Computed values

Crystal, Space group, Functional, net magnetization [Bohr magnetons per atom]
TlCoNbSe3, "P21/m, #11", r2SCAN, 0.00
Sc12RuIn3, "P4/mmm, #123", r2SCAN, 0.34
RbSn(SO4)2, "P-3, #147", r2SCAN, 0.08
Ba6PdPt, "P-31c, #163", r2SCAN, 0.08
Gd4Si3S12, "R3c, #161", r2SCAN, 0.00
Pb2CuCl6, "P21/c, #14", r²SCAN+U+rVV10, 0.11
ScHfFe2, "Fm-3m, #225", r2SCAN, 0.00
La8Sn2Ge, C2/m, r2SCAN, 0.10
MgCrP2O7, "P-1, #2", r²SCAN+U, 0.36
V3(P2O7)2, "P-1, #2", r²SCAN+U+rVV10, 0.00
LaTi2Ga4, "I4/mmm, #139", r2SCAN, 0.00
HfTa3Fe8, "R3m, #160", r2SCAN, 1.32
Sr3Zn, "Pnma, #62", r2SCAN, 0.04
Co2As2O7, "P-1, #2", r²SCAN+U, 0.00
Y9Mg3C2, "P-3m1, #164", r2SCAN, 0.13
Mn2RhGe, F-43m, r2SCAN, 0.08